Within r²SCAN+rVV10, monoclinic Rb₂AmBr₆ [C2/m] is found to have a sizes of spin moments (with spin-orbit coupling, Am) of 5.11 μB and a net spin moment (with spin-orbit coupling) of 4.89 μB per formula unit.